First-principles data

* thermal ALD of Ir on Ir(111) from IrCl(CO)3, then CH3CH2OH, doses: 10 Pa for 2 s then 100 Pa for 10 s, with 5 s purges: a mean-field microkinetic model on RPBE//rev-vdW-DF2 (worse than guessing on published processes) (remark: this model missed its lab check; the model has no sink for the precursor's carbon, so any that stays limits growth; unlimited, CVD-like growth from an endless supply of gas) net Ir growth per cycle (200 °C) 0.39 atoms/nm², net Ir growth per cycle (300 °C) 19 atoms/nm², net Ir growth per cycle (400 °C) 690 atoms/nm²